Simulation summary

r²SCAN+rVV10 gives Mg-site Cu in magnesium zinc selenide (MgZnSe2) (P-4m2) (ordered phase of the alloy) a distance from the Cu atom to its nearest neighbour, Se (charge +1) of 2.41 Å, a displacement of the Cu atom from the lattice site (charge +1) of 0.01 Å, a distance from the Cu atom to its nearest neighbour, Se (charge 0) of 2.42 Å, a displacement of the Cu atom from the lattice site (charge 0) of 0.02 Å, a distance from the Cu atom to its nearest neighbour, Se (charge -1) of 2.43 Å and a displacement of the Cu atom from the lattice site (charge -1) of 0.01 Å.